Computed values

L12 FePt3 [Pm-3m], +0.8% biaxial strain in the (001) plane by r2SCAN+rVV10 (remark: not the ground state) => density of states within about 0.2 eV of the Fermi level 0.749 states/eV per atom, mean Fermi velocity 4.190 10⁵ m/s, spin polarisation near the Fermi level -25.93 %, largest spin moment on one atom 3.519 μB [experiment: unstrained FePt3 (Cu3Au type, Pm-3m): ordered moment = 3.3 μB (for Fe, atomically ordered, neutron diffraction)]
HgRuZr2 [P4/mmm, No. 123], on the lattice of Zr2RuZn by PBEsol => density of states within about 0.2 eV of the Fermi level 0.745 states/eV per atom, mean Fermi velocity 3.665 10⁵ m/s
NbTaV [P3m1, No. 156] by PBEsol+SOC => density of states within about 0.2 eV of the Fermi level 1.537 states/eV per atom, mean Fermi velocity 2.951 10⁵ m/s
V2Ir3Ga [P4/mmm] by LDA (VWN) => density of states within about 0.2 eV of the Fermi level 0.811 states/eV per atom
TaLaAs [P4/nmm, No. 129] by SCAN (remark: doubtful) => density of states within about 0.2 eV of the Fermi level 0.777 states/eV per atom
BiEr2S2 [I4/mmm, No. 139] by PBEsol (remark: doubtful) => density of states within about 0.2 eV of the Fermi level 3.257 states/eV per atom
ZrTe [P-6m2], -0.75% uniaxial strain along [11-20] by PBEsol => density of states within about 0.2 eV of the Fermi level 0.139 states/eV per atom, energy relative to the unstrained cell 0.388 meV/atom, uniaxial stress, positive in tension -0.780 GPa
IrLaCa [P3m1, No. 156] by r2SCAN => density of states within about 0.2 eV of the Fermi level 0.444 states/eV per atom, mean Fermi velocity 3.238 10⁵ m/s, Drude plasma energy (mean over directions) 2.142 eV, Drude plasma energy (along c) 2.284 eV, resistivity times mean free path, ρλ (mean over directions) 41.88 10⁻¹⁶ Ω m², resistivity times mean free path, ρλ (along c) 32.43 10⁻¹⁶ Ω m²